Calculated properties

formula  symmetry  system  method  work function [eV]
Sc3IrGa5(10-11) surface  P-62m  top layer Ga, then Sc  r2SCAN meta-GGA  3.85
Mg2NbRh3(0001) surface  P-3m1  top layer Mg, then Rh  r2SCAN meta-GGA  3.57
CdSnAsP  R3m  (01-12) surface, ending in AsP over Sn  r²SCAN+rVV10  5.85
L12 Pt3Zn(110) surface  Pm-3m  top layer 2 Pt, then PtZn  r2SCAN meta-GGA  4.93
double perovskite Sr2NiReO6(110) surface  -  top layer O, then NiReO2  r2SCAN meta-GGA  4.39
W3Al(110) surface  Pm-3n  top layer Al, then W  r2SCAN meta-GGA  4.28
Zr4CuO2(001) surface  Cmcm  top layer Zr, then O  r2SCAN meta-GGA  3.46
Y5Ge3(0001) surface  P63/mcm  top layer Y3Ge3, then 2 Y  r2SCAN meta-GGA  3.66
HfCuSi2(102) surface  P4/nmm  top layer CuSi, then Hf  r2SCAN meta-GGA  4.50
Ta3W(001) surface  Immm  top layer Ta, then Ta  r2SCAN meta-GGA  4.87
CaLaIr2Ga(011) surface  Imm2  top layer Ir, then La  r2SCAN meta-GGA  3.10
NdFe4Sb12  Im-3  (111) surface, ending in half a plane of Fe over 3 Sb  r2SCAN meta-GGA  4.33
BaInP(001) surface  Pnma  top layer In, then Ba  r²SCAN+rVV10  3.49
Sr2RhN(001) surface  P4/mmm  top layer Rh, then Sr2N  r²SCAN+rVV10  3.19
Ba2Cu3O4Cl2(101) surface  I4/mmm  top layer Ba, then O2Cl  r2SCAN meta-GGA  3.37
Sc2Co3Ir  R-3m  (01-12) surface, ending in half a plane of Co over Sc  r2SCAN meta-GGA  3.82
ZnWN2(10-11) surface  P63mc  top layer W, then N  r2SCAN meta-GGA  4.63
Ag3TiSe4(111) surface  P-43m  top layer Ti, then 3 Se  r²SCAN+rVV10  5.00
Ce4Ni6Al23(20-1) surface  C2/m  top layer Al, then CeNi, Al and Ce  r2SCAN meta-GGA  3.40
La3TiSb5(10-11) surface  P63/mcm  top layer TiSb2, then La  r²SCAN+rVV10  4.34
Nb3WSe2S6  Imm2  (010) surface, ending in 2 S over NbW  r²SCAN+rVV10  6.16
B2 MgPd(100) surface  -  top layer half a layer of Pd, then Mg  r2SCAN meta-GGA  4.09
BaBi3(110) surface  Pm-3m  top layer 2 Bi, then BaBi  r²SCAN+rVV10  4.02
Ba7SrPd3  Cm  (110) surface, ending in Pd over 2 Ba  r²SCAN+rVV10  2.91
Sc7AsS5(001) surface  Cmcm  top layer half a layer of ScAs, then Sc  r2SCAN meta-GGA  3.21
La2PtCu(001) surface  Pmc21  top layer half a layer of La, then La and Pt  r2SCAN meta-GGA  2.61
LaPd2In(10-10) surface  P63/mmc  top layer LaPd2, then LaPd2  r2SCAN meta-GGA  3.10
Zr4SbAsP2(10-10) surface  P-6m2  top layer Sb (out of Zr2Sb), then 2 Zr (out of Zr2As) and 2 P  r2SCAN meta-GGA  4.20
Y8C3O(10-17) surface  R-3m  top layer 2 Y, then 2 Y, 2 C and 2 Y  r²SCAN+rVV10  3.37
Ta2Si(101) surface  I4/mcm  top layer Ta, then Si  r2SCAN meta-GGA  3.98
LaZn5(0001) surface  P6/mmm  top layer 3 Zn, then LaZn2  r2SCAN meta-GGA  4.67
ErPt2Si2(100) surface  P4/nmm  top layer ErPt2Si2, then ErPt2Si2  r2SCAN meta-GGA  4.40